## aqueous cleavage of the Si-O bond of SiH-O at a corner of the cage Si4O6, whose other corners bear H (a cluster model of hydrogen silsesquioxane) by H3PO4, microsolvated by 3 extra waters, 1 mol/L etchant, associative route
LC-ωPBE-D3(BJ)/SMD//B3LYP-D4 results
remark: this method missed its lab check
relative Gibbs energy of the intermediate adduct (25 °C, separated reactants taken as zero): 23.9 kJ/mol

## the aqueous cleavage of the Si-O bond of Si(OH)2-O in the ring Si(OH)2O(SiH2O) (a cluster model of strained SiO2) by H3PO4, 3 further explicit waters, etchant at 1 mol/L, associative path
LC-ωPBE-D3(BJ)/SMD//B3LYP-D4 results
remark: this method missed its lab check
relative Gibbs energy of the intermediate adduct (25 °C, separated reactants taken as zero): -6.6 kJ/mol

## aqueous Al(OH)2(H2O)-NHAl(OH)2(H2O) + NH3 reaction (Al–N cleavage, AlN cluster model), 3 extra explicit H2O, [etchant] = 1 M, incoming ligand coordinates to the metal first
LC-ωPBE-D3(BJ)/SMD//B3LYP-D4 results
remark: this method missed its lab check; includes the metal's uptake of water; the metal may hold too few waters; forms with a further bridge, which can be much lower, were left out
Gibbs free energy of the intermediate (bond intact, new non-water ligand on the metal) relative to the separated reactants at 25 °C: -14.9 kJ/mol
G_rel(TS2) at 25 °C (Al–N bond rupture, isolated reactants = 0): 44.5 kJ/mol
G_rel of the product complex (25 °C, reference: infinitely separated reactants): -49.8 kJ/mol

## the aqueous cleavage of the Si-Si bond of Si(SiH3)F2-SiH3 (a cluster model of silicon) by H3PO4, 3 further explicit waters, etchant at 1 mol/L, associative path
ωB97M-V/C-PCM//B3LYP-D4 results
remark: this method missed its lab check
relative Gibbs energy of the intermediate adduct (25 °C, separated reactants taken as zero): 16.0 kJ/mol